aluminum arsenide (#216), compressive loading in the [110] direction, uniaxial stress state by r²SCAN (remark: past the first instability in r2SCAN) => stiffness of the softest long-wavelength acoustic wave (at 14% compressive strain) -3.4 GPa, stiffness of the softest long-wavelength acoustic wave (at 16% compressive strain) -8.8 GPa, stiffness of the softest long-wavelength acoustic wave (at 18% compressive strain) -11.1 GPa